Simulation summary

Within r2SCAN meta-GGA, the (010) surface of orthorhombic strontium zinc hafnium sulfide Sr2ZnHfS5 in Cmc21, orthorhombic (terminated by a half-occupied layer of S over Zn, S, Sr, Sr, S, S and Hf, from the bulk band edges) is found to have an E_vac − E_VBM of 6.48 eV. Within HSE06 hybrid DFT, the point defect v_O in triclinic Hg2P2O7·2H2O in P-1, triclinic (Wyckoff position 2i (0.12, 0.17, 0.56)) (remark: further charges may be stable) is found to have an ε(2+/0) − E_v of 2.69 eV and an E_c − ε(2+/0) of 1.08 eV. Within r2SCAN meta-GGA, the (101) surface of BaIn4 in I4/mmm (ending in In over In and In) is found to have a work function φ of 4.17 eV. The Al_Y–Zr_Y complex in bixbyite Y2O3 was studied in HSE06 hybrid DFT (remark: shallow levels aren't counted), where its highest stable charge state equals 2 e and its minimum stable charge equals -1 e.